DFT results

With r²SCAN, we obtain for Cu3Ga3Al (P-3m1) a 300 K resistivity of 8-nm-wide square nanowires calculated with the r²SCAN functional of 17.8 uOhm cm.
With HSE06, we obtain for LiAgAl2Te4 (I-4) a calculated Eg of 2.7 eV.
Calculations on Os4Ga2Al2Ge3 (P-4c2) with HSE06 yield a calculated minimum direct energy gap of 1.47 eV.
With perturbation theory (r2SCAN), we obtain for TlAu2InTe4 (I222) (temperature: 600, bands: hse06, carriers: holes, doping: 19) a high-frequency dielectric constant used as input to AMSET of 10.7.
With r2SCAN+rVV10, we obtain for the (10-10) surface of Ba3P (P6_3/mcm) a work function Φ of 2.4 eV.
With r²SCAN, we obtain for NbB2 (I4_1/amd) a net magnetic moment μ of 0.0 Bohr magnetons per atom.
Calculations on PaOsGe (Pnma) with r²SCAN yield a formation enthalpy of -0.5 eV per atom.
Calculations on the (0001) surface of NbC8 (P6/mmm) with LDA yield a surface formation energy of 1.2 J m-2.